r²SCAN gives an O atom (bonded to 2 In and 2 Ga at 1.91 to 2.19 Å) in amorphous ternary oxide containing indium and gallium in a mole ratio of 1 to 5 (non-defective cell, melt-quench realization 6) (remark: such values missed their lab check; a learned potential made the glass) a quadrupole coupling C_Q of ¹⁷O of 3.93 MHz and a field-gradient asymmetry η of 0.27.

CCSD(T)//ωB97X-D3(BJ) gives the gas-phase ion-pair formation e⁻ + SbH2(OSiMe3) → SbH(OSiMe3)⁺ + H⁻ + e⁻ (remark: not checked against measurements) a thermochemical threshold energy at 0 K of 9.50 eV.

r2SCAN+rVV10 on rev-vdW-DF2 geometries gives an ordered monolayer of the phosphonic acid C6H7O3P (R-PO(OH)2 → RPO3H* + H*, R = phenyl, H* on a surface anion) on bare tetragonal SrTiO3(001), SrO-ended (remark: not checked against measurements; a small difference, which magnifies errors; at one density or more, protons moved, so the layer isn't quite the equation's product; at one density or more, includes a rearrangement of the surface) a reaction energy per added molecule (on going from 2.20 to 3.30 per nm², negative if favourable) of -2.5 eV.

ωB97M-V/SMD//B3LYP-D4 with 12 explicit outer waters predicts that [FeBr2(H2O)4]⁺ dissolved in water (total spin 5/2 in an octahedral environment) has a total intrinsic atomic orbital charge on the outer waters of 0.55 e.